AmK2Cl6 (space group P2_1/c, No. 14) by r2SCAN+rVV10 => magnetization 0.22 T
ErICl2 (space group C2/m, No. 12) by r2SCAN+rVV10 shifted to the HSE06 gap => long-wavelength refractive index 1.87, ε_inf 3.50, index of refraction n for 589 nm light 1.92, static electronic birefringence 0.094, 589 nm birefringence 0.111, Abbe number (νd) 26